Computed values

With PBEsol, we obtain for CdGa4P4Se (space group #160) a computed smallest direct gap of 1.193 eV.
With MGGAC, we obtain for Pb4STe3 (space group #166) a computed smallest direct gap of 1.179 eV.
With DD-RSH-CAM+SOC, we obtain for RbYS2 (space group #194) a computed smallest direct gap of 4.807 eV.
Calculations on GaBAs2 (space group #160) (+1% (10-10) biaxial strain, out-of-plane dimension fixed) with HSE06 yield a computed smallest direct gap of 0.999 eV.
Calculations on TlSbF4 (space group C2) (+2% biaxial strain in the (001) plane, other dimensions held) with HSE06 yield a computed smallest direct gap of 5.469 eV.
With TASK, we obtain for CN (space group #58) a computed smallest direct gap of 5.076 eV.
With AM05, we obtain for Mg6ZnSe3Te4 (space group R3m) a computed smallest direct gap of 1.821 eV.
With r2SCAN0, we obtain for BeHg2ZnTe4 (space group #25) a computed smallest direct gap of 2.130 eV.
Calculations on ScSb3SeTe5 (space group #6) with HSE06+D3(BJ) yield a computed smallest direct gap of 0.802 eV and a m_h* (harmonic average over directions) of 0.131 m_e.
With rVV10, we obtain for SnClI (space group #62) a computed smallest direct gap of 2.332 eV.
Calculations on Rb2MgZnSTe2 (space group #8) with rSCAN yield a computed smallest direct gap of 2.541 eV.
Calculations on InGa2Al3As4Sb2 (space group #8) (uniaxial [100] strain of -3%) with HSE06 yield a computed smallest direct gap of 0.771 eV.